First-principles data

amorphous InGaZnO4 quenched at 3 K/ps, In atom (bonded to 6 O; 3.60 Å from the defect) at interstitial H (charge +1; as a hydroxyl; nearest metals In at 2.5 Å, In at 2.7 Å, In at 2.7 Å, Zn at 2.7 Å and Ga at 2.7 Å) by LAK on r²SCAN geometries (remark: such values missed their lab check, which had only other elements; a learned potential made the glass) -> QCC C_Q for In-115 180 MHz